First-principles data

* Zr2YLiO6 (Amm2): DFT (PBE) (remark: without LO-TO splitting) highest optical phonon frequency at Γ 763 1/cm
* Hf4S5TeSe2 (Cm): DFT (PBEsol) enthalpy of formation -1.41 eV/atom
* Ba2ZnWO6 (Fm-3m), +1.2% uniaxial strain along [110]: HSE06@PBE theoretical lowest direct band-gap energy E_dir 4.923 eV
* Ba3Zr2SnO9 (Cmmm), at 10 GPa: MS2 theoretical lowest direct band-gap energy E_dir 4.311 eV
* RuGe (Pm-3m), on the lattice of RuSi: DFT (PBE) Voigt–Reuss–Hill shear modulus 118.7 GPa, modulus of elasticity (Hill average) 318.6 GPa, elastic modulus C11 572.1 GPa, elastic modulus C12 218.5 GPa, elastic modulus C44 90.43 GPa, νH 0.342
* TmN (Fm-3m): DFT (PBE) enthalpy of formation -1.32 eV/atom [experiment: formation enthalpy = -334 kJ/mol (rock salt)]
* Mo2ZrO8, sheet, +2% biaxial strain in its plane: r2SCAN meta-GGA theoretical lowest direct band-gap energy E_dir 3.755 eV
* Ti2ZrHfO8 (P2): DFT (PBEsol) (remark: doubtful) CBM effective mass 3.42 mₑ
* WSnO5 (I4mm), at 3 GPa: PW91 theoretical VBM–CBM gap 2.15 eV
* Ga2AlAg3S3Se3 (Cm): r2SCAN meta-GGA (remark: doubtful: it includes the strain energy of another functional's geometry) enthalpy of formation -0.29 eV/atom
* MoSeTe, sheet, +1.5% biaxial strain in its plane: Stillinger-Weber (force field) lowest optical-branch frequency at the BZ center (negative for an imaginary mode) 136.4 1/cm
* AlGaInP3 (P3m1), P3m1 order with 17% unlike pairs: GFN1-xTB (tight binding) configurational energy relative to the ordered P3m1 structure containing 33% unlike pairs 12.15 meV/atom
* kesterite SnZnCu2Se4, +1% biaxial strain in the (100) plane: DFT (PBEsol) strain energy 0.880 meV/atom, mean in-plane stress σ∥ (positive = tensile) 0.673 GPa
* PbSe (I4/mmm): MS2 (remark: doubtful: it includes the strain energy of another functional's geometry) enthalpy of formation -0.51 eV/atom [experiment: PbSe (cubic, Fm-3m): formation enthalpy = -103 kJ/mol]
* Zr3Si3N8 (R3), +1% uniaxial strain along [0001], other dimensions held: DFT (PBE) CBM effective mass 0.95 mₑ
* Ta2HfO6 (P-3m1): DFT (PBEsol) enthalpy of formation -2.82 eV/atom